Computed values

cubic SrFeO3, uniaxial strain ∥ [001]: +1.5% by HISS → average DOS within approximately ±0.2 eV of the Fermi level 0.076 states/eV per atom, spin polarization near the Fermi level 100 %, largest atomic spin magnetic moment 3.753 μ_B, strain energy 1.774 meV/atom, uniaxial stress (tension positive) 3.326 GPa [expt.: unstrained SrFeO3 (cubic perovskite, Pm-3m): ordered moment 2.7 μB (for Fe, spiral order, near-stoichiometric oxygen)]
TaRuNiCu (Pmmm), -2.4% biaxial strain in the (001) plane by HISS → average DOS within approximately ±0.2 eV of the Fermi level 0.104 states/eV per atom, strain energy 23.57 meV/atom, average in-plane stress (tensile positive) -12.63 GPa
intermetallic Ba2PtZn (#38) by HSE06 hybrid DFT → average DOS within approximately ±0.2 eV of the Fermi level 0.601 states/eV per atom, average electron speed at the Fermi level 3.753 10⁵ m/s, Voigt–Reuss–Hill shear modulus 9.76 GPa, aggregate Young's modulus Y (VRH) 23.75 GPa, Poisson's ratio νH in the Hill approximation 0.217, vL (polycrystal) 2.053 km s⁻¹
zirconium titanium selenide (ZrTi2Se6) (#148) by optB86b-vdW → average DOS within approximately ±0.2 eV of the Fermi level 0.247 states/eV per atom
intermetallic Ba5In (#123) by HSE06 hybrid DFT → average DOS within approximately ±0.2 eV of the Fermi level 1.179 states/eV per atom, Voigt–Reuss–Hill shear modulus 7.32 GPa, aggregate Young's modulus Y (VRH) 17.79 GPa, elastic modulus C11 25.24 GPa, elastic modulus C12 0.96 GPa, elastic modulus C13 6.86 GPa
intermetallic CoIr7 (#225) by TM → average DOS within approximately ±0.2 eV of the Fermi level 0.970 states/eV per atom, spin polarization near the Fermi level 5.62 %, largest atomic spin magnetic moment 2.026 μ_B
BaZrCu (P4/nmm) by optB88-vdW → average DOS within approximately ±0.2 eV of the Fermi level 1.245 states/eV per atom
HfTi3CN3 (#221), constrained to the HfZr3CN3 lattice by r2SCAN meta-GGA → average DOS within approximately ±0.2 eV of the Fermi level 0.452 states/eV per atom
intermetallic Ag5In (#189) by DFT (PBEsol) → average DOS within approximately ±0.2 eV of the Fermi level 0.275 states/eV per atom, Voigt–Reuss–Hill shear modulus 29.05 GPa, aggregate Young's modulus Y (VRH) 80.12 GPa, elastic modulus C11 154.1 GPa, elastic modulus C12 104.9 GPa, elastic modulus C13 74.87 GPa
B1 NbC, -1% (110) biaxial strain by r²SCAN+D3(BJ) → average DOS within approximately ±0.2 eV of the Fermi level 0.342 states/eV per atom, average electron speed at the Fermi level 8.554 10⁵ m/s, ħω_p (directional average) 7.797 eV, direction-averaged ρλ 7.061 10⁻¹⁶ Ω m², strain energy 4.483 meV/atom, average in-plane stress (tensile positive) -6.633 GPa
intermetallic W2IrRh (#123) by r2SCAN meta-GGA → average DOS within approximately ±0.2 eV of the Fermi level 0.434 states/eV per atom, average electron speed at the Fermi level 7.309 10⁵ m/s, ħω_p (directional average) 6.997 eV, basal-plane Drude plasma energy ħω_p 7.441 eV, Drude ħω_p (c-axis component) 6.012 eV, direction-averaged ρλ 8.507 10⁻¹⁶ Ω m²
intermetallic Pt5Au (#123), -1.2% (001) biaxial strain by r2SCAN meta-GGA → average DOS within approximately ±0.2 eV of the Fermi level 1.356 states/eV per atom, average in-plane stress (tensile positive) -2.534 GPa
AuPd (P-6m2) by PBEsol+SOC → average DOS within approximately ±0.2 eV of the Fermi level 0.653 states/eV per atom
rutile-type RuO2, shear strain of +2.25% between the [100] and [001] directions by HSE06 hybrid DFT → average DOS within approximately ±0.2 eV of the Fermi level 0.193 states/eV per atom
intermetallic ScZrAu6 (#123), constrained to the ScZrRh6 lattice by HSE06 hybrid DFT → average DOS within approximately ±0.2 eV of the Fermi level 0.605 states/eV per atom
Nb4TaCN4 (P-6m2) by HSE06 hybrid DFT → average DOS within approximately ±0.2 eV of the Fermi level 0.199 states/eV per atom
intermetallic TiCu3 (#225) by DFT (PBEsol) → average DOS within approximately ±0.2 eV of the Fermi level 0.732 states/eV per atom, average electron speed at the Fermi level 3.364 10⁵ m/s, Voigt–Reuss–Hill shear modulus 45.10 GPa, aggregate Young's modulus Y (VRH) 123.7 GPa, Poisson's ratio νH in the Hill approximation 0.372
CoAsS (#31) by optB88-vdW → average DOS within approximately ±0.2 eV of the Fermi level 0.100 states/eV per atom
TiIrAuCu (Pmmm), on the lattice of TiIrRhCu by HSE06 hybrid DFT → average DOS within approximately ±0.2 eV of the Fermi level 0.457 states/eV per atom, average electron speed at the Fermi level 4.416 10⁵ m/s
W4Mo (C2/m) by HSE06 hybrid DFT → average DOS within approximately ±0.2 eV of the Fermi level 0.344 states/eV per atom
intermetallic Zr2ZnIn (#139) by r²SCAN+SOC → average DOS within approximately ±0.2 eV of the Fermi level 0.714 states/eV per atom, average electron speed at the Fermi level 4.159 10⁵ m/s
LaHgSbO (#129) by r²SCAN+rVV10 → average DOS within approximately ±0.2 eV of the Fermi level 0.062 states/eV per atom
MoTiSe2Te2 (#10) by LDA (VWN) → average DOS within approximately ±0.2 eV of the Fermi level 0.779 states/eV per atom
titanium niobium nitride (Ti3NbN2) (#44) by DFT (PBEsol) (remark: doubtful: the average over energy may be far from the value at the Fermi level itself, and can even change the other way) → average DOS within approximately ±0.2 eV of the Fermi level 0.534 states/eV per atom